Calculations on an In atom (bonded to 5 O at 2.05 to 2.15 Å) in a-InGaZnO4 at a low density of 4.75 g/cm³ (quenched sample no. 6, free of defects) with LAK on r2SCAN geometries (remark: such values missed their lab check, which had only other elements; a learned potential made the glass) yield a nuclear quadrupole interaction constant C_Q(¹¹⁵In) of 160 MHz.
Calculations on an In atom (bonded to 5 O at 2.03 to 2.24 Å) in In-Ga-O in the amorphous phase (In:Ga at. ratio 3:1) (quenched sample no. 2, free of defects) with HSE06 on r2SCAN geometries (remark: such values missed their lab check, which had only other elements; a learned potential made the glass) yield a nuclear quadrupole interaction constant C_Q(¹¹⁵In) of 478 MHz.
With HSE06 on r2SCAN geometries, we obtain for an In atom (bonded to 6 O; 3.49 Å from the defect) at interstitial H (charge +1; as a hydroxyl; nearest metals Zn at 2.5 Å, In at 2.5 Å, Zn at 2.7 Å, In at 2.8 Å and Ga at 3.5 Å) in amorphous In-Ga-Zn oxide (In:Ga:Zn = 3:1:2) (remark: such values missed their lab check, which had only other elements; a learned potential made the glass; includes a lasting rearrangement of the glass; the sign means little, as η is near 1) a nuclear quadrupole interaction constant C_Q(¹¹⁵In) of -213 MHz.
With LAK on r2SCAN geometries, we obtain for an In atom (bonded to 5 O; 3.24 Å from the defect) at interstitial H (charge +1; as a hydroxyl; nearest metals In at 2.6 Å, In at 2.7 Å, In at 2.8 Å, In at 2.9 Å and In at 3.1 Å) in amorphous In2O3 (remark: such values missed their lab check, which had only other elements; a learned potential made the glass) a nuclear quadrupole interaction constant C_Q(¹¹⁵In) of -207 MHz.
Calculations on an In atom (bonded to 6 O; 3.37 Å from the defect) at interstitial H (charge -1; as H on metal; nearest metals Ga at 1.6 Å, Zn at 2.0 Å, In at 2.7 Å, Zn at 3.0 Å and Zn at 3.3 Å) in amorphous In-Ga-Zn oxide (In:Ga:Zn = 4:2:3) with r2SCAN (remark: such values missed their lab check, which had only other elements; a learned potential made the glass; usually not the lowest form at this charge) yield a nuclear quadrupole interaction constant C_Q(¹¹⁵In) of -142 MHz and an asymmetry parameter of the nuclear quadrupole interaction of 0.59.
Calculations on an In atom (bonded to 5 O; 3.70 Å from the defect) at interstitial H (charge -1; as a hydroxyl; nearest metals Ga at 2.5 Å, In at 2.6 Å, In at 2.7 Å, Ga at 2.8 Å and In at 3.1 Å) in amorphous indium gallium zinc oxide with an atomic ratio of In:Ga:Zn = 4:1:1 with r2SCAN (remark: such values missed their lab check, which had only other elements; a learned potential made the glass; metals trap two of the electrons, and in HSE06 such forms are almost never as stable as charge +1; includes a lasting rearrangement of the glass) yield a nuclear quadrupole interaction constant C_Q(¹¹⁵In) of 363 MHz and an asymmetry parameter of the nuclear quadrupole interaction of 0.82.
Calculations on an In atom (bonded to 5 O at 2.07 to 2.28 Å) in amorphous indium gallium zinc oxide with an atomic ratio of In:Ga:Zn = 10:1:1 (quenched sample no. 2, free of defects) with HSE06 on r2SCAN geometries (remark: such values missed their lab check, which had only other elements; a learned potential made the glass) yield a nuclear quadrupole interaction constant C_Q(¹¹⁵In) of 139 MHz.
With r2SCAN, we obtain for an In atom (bonded to 5 O and 1 H; to 5 O without the defect; 1.83 Å from the defect) at interstitial H (charge -1; as H on metal; nearest metals Zn at 1.8 Å, In at 1.8 Å, Zn at 3.0 Å, Ga at 3.0 Å and In at 3.0 Å) in amorphous indium gallium zinc oxide with an atomic ratio of In:Ga:Zn = 2:1:2 (remark: such values missed their lab check, which had only other elements; a learned potential made the glass; usually not the lowest form at this charge; includes a lasting rearrangement of the glass) a nuclear quadrupole interaction constant C_Q(¹¹⁵In) of 213 MHz and an asymmetry parameter of the nuclear quadrupole interaction of 0.61.
With HSE06 on r2SCAN geometries, we obtain for an In atom (bonded to 6 O; 3.83 Å from the defect) at an O vacancy holding one H (charge -1; as H on metal; the missing O was bonded to 1 Ga and 2 Zn; nearest metals Zn at 2.0 Å, Zn at 2.0 Å, Ga at 2.1 Å, In at 2.6 Å and Ga at 3.3 Å) in amorphous indium gallium zinc oxide with an atomic ratio of In:Ga:Zn = 5:1:3 (remark: such values missed their lab check, which had only other elements; a learned potential made the glass; metals trap two of the electrons, and in HSE06 such forms are almost never as stable as charge +1) a nuclear quadrupole interaction constant C_Q(¹¹⁵In) of 133 MHz.
Calculations on an In atom (bonded to 4 O; to 5 O without the defect; 2.58 Å from the defect) at an O vacancy holding one H (charge +1; as H on metal; the missing O was bonded to 3 In and 1 Ga; nearest metals In at 1.9 Å, In at 2.2 Å, In at 2.6 Å, Ga at 2.7 Å and In at 3.8 Å) in amorphous indium gallium zinc oxide with an atomic ratio of In:Ga:Zn = 3:2:1 with r2SCAN (remark: such values missed their lab check, which had only other elements; a learned potential made the glass) yield a nuclear quadrupole interaction constant C_Q(¹¹⁵In) of 192 MHz and an asymmetry parameter of the nuclear quadrupole interaction of 0.76.
With LAK on r2SCAN geometries, we obtain for an In atom (bonded to 6 O; 2.63 Å from the defect) at interstitial H (charge +1; as a hydroxyl; nearest metals In at 2.6 Å, In at 2.6 Å, In at 2.7 Å, In at 2.8 Å and Zn at 3.5 Å) in amorphous In-Ga-Zn oxide (In:Ga:Zn = 5:1:6) (remark: such values missed their lab check, which had only other elements; a learned potential made the glass; includes a lasting rearrangement of the glass) a nuclear quadrupole interaction constant C_Q(¹¹⁵In) of -193 MHz.
Calculations on an In atom (bonded to 4 O; 3.64 Å from the defect) at an O vacancy holding one H (charge -1; as H on metal; the missing O was bonded to 3 In; nearest metals In at 1.6 Å, In at 2.1 Å, Ga at 3.1 Å, In at 3.5 Å and In at 3.6 Å) in amorphous In-Ga oxide (In:Ga = 1:1) with LAK on r2SCAN geometries (remark: such values missed their lab check, which had only other elements; a learned potential made the glass; it may ionize in a larger cell; metals trap two of the electrons, and in HSE06 such forms are almost never as stable as charge +1) yield a nuclear quadrupole interaction constant C_Q(¹¹⁵In) of -307 MHz.
Calculations on an In atom (bonded to 6 O at 2.13 to 2.39 Å) in amorphous indium gallium zinc oxide with an atomic ratio of In:Ga:Zn = 3:1:1 (quenched sample no. 1, free of defects) with LAK on r2SCAN geometries (remark: such values missed their lab check, which had only other elements; a learned potential made the glass) yield a nuclear quadrupole interaction constant C_Q(¹¹⁵In) of 157 MHz.
With r2SCAN, we obtain for an In atom (bonded to 5 O and 1 H; to 6 O without the defect; 2.01 Å from the defect) at an O vacancy holding two H (charge +2; as one H on metal and a hydroxyl; the missing O was bonded to 4 In; nearest metals In at 2.0 Å, In at 2.1 Å, In at 2.4 Å, In at 2.6 Å and In at 3.5 Å) in amorphous In-Zn oxide (In:Zn = 1:1) (remark: such values missed their lab check, which had only other elements; a learned potential made the glass; the sign means little, as η is near 1) a nuclear quadrupole interaction constant C_Q(¹¹⁵In) of 95 MHz and an asymmetry parameter of the nuclear quadrupole interaction of 0.93.
With LAK on r2SCAN geometries, we obtain for an In atom (neighbours O at 2.11, 2.14, 2.20 and 2.28 Å; H at 1.80 Å; nearest metal Zn at 3.19 Å; 1.76 Å from the defect) at an O vacancy holding one H (charge +1; as H on metal; the missing O was bonded to 1 In, 1 Ga and 1 Zn; nearest metals In at 1.8 Å, Zn at 2.5 Å, Ga at 2.6 Å, In at 3.2 Å and Zn at 3.4 Å) in amorphous In-Ga-Zn oxide (In:Ga:Zn = 1:1:4) (remark: such values missed their lab check, which had only other elements; a learned potential made the glass) a nuclear quadrupole interaction constant C_Q(¹¹⁵In) of -222 MHz and an asymmetry parameter of the nuclear quadrupole interaction of 0.48.
Calculations on an In atom (with a share of the trapped electrons; neighbours O at 2.07, 2.18, 2.26 and 2.29 Å; nearest metal Ga at 2.70 Å; 1.71 Å from the defect) at an O vacancy (charge 0; the missing O was bonded to 2 In and 1 Ga; nearest metals Ga at 1.6 Å, In at 1.7 Å, In at 2.2 Å, Zn at 2.7 Å and Ga at 2.7 Å) in amorphous indium gallium zinc oxide with an atomic ratio of In:Ga:Zn = 1:3:2 with LAK on r2SCAN geometries (remark: such values missed their lab check, which had only other elements; a learned potential made the glass) yield a nuclear quadrupole interaction constant C_Q(¹¹⁵In) of 389 MHz and an asymmetry parameter of the nuclear quadrupole interaction of 0.30.